Simulation summary

compound & case & functional & remark & result \\
\hline
(0001) face of beta-Si3N4 carrying 6.0 NH2 sites and 6.0 NH sites per nm² & band of the Si-N stretch of NH2 bonded to Si (mixed with the motion of the slab's own bonds; one mode per cell) at the reacting site after the step N-MoF5* + NH3 → N-MoF4(NH2)* + HF (earlier: MoF6 binds at N-H and loses F as HF; one surface proton had also moved), 1.5 nm² cell & r2SCAN+rVV10 & the product may have lower forms & ⟨d⟩ of the stretching bonds 1.725 Å; axial component of the bond's Cartesian interatomic force constant 20.6 eV/Å² \\
α-cristobalite SiO2(101) slab bearing 4.9 single silanols (≡Si-OH) per square nanometer of surface & band of the antisymmetric N-C stretch of CH3 bonded to N (mixed with the rock of CH3 bonded to N; skeletal bend at Si bonded to C, two N and O; the lower in wavenumber of 2 such; one mode per cell) at the reacting site after the step O-H* + SiMe2(NMe2)2 → O-SiMe(NMe2)2* + CH4, 1.6 nm² cell & r2SCAN+rVV10 & the product may have lower forms & ⟨d⟩ of the stretching bonds 1.467 Å; axial component of the bond's Cartesian interatomic force constant 19.0 eV/Å²; share of the assigned vibration in the band 38 % \\